DFT results

HSE06 hybrid DFT run on Pd4Au5 in #139 finished: calculated VBM–CBM gap = 0.00 eV
GGA-PBEsol run on Ti6WIr5(010) surface in #65, 6.4 Å film finished: calculated VBM–CBM gap = 0.00 eV
HSE03+SOC run on TaRh2Ga in P4/mmm, (110) surface, 8.1 Å film finished: calculated VBM–CBM gap = 0.00 eV
DFT-LDA run on AgRu in #166 finished: calculated VBM–CBM gap = 0.00 eV
HSE06 hybrid DFT run on Sr2IrNiO6(100) surface in #87, 8.2 Å film (remark: doubtful) finished: calculated VBM–CBM gap = 0.38 eV
HSEsol run on V3Rh2Pt(110) surface in #123, 3.8 Å film finished: calculated VBM–CBM gap = 0.00 eV
GGA-PBEsol run on Mg2Y3Au3Zn(010) surface in #38, 19.5 Å film finished: calculated VBM–CBM gap = 0.00 eV
GGA-PBEsol run on PdCu2Al(110) surface in #216, 6.3 Å film finished: calculated VBM–CBM gap = 0.00 eV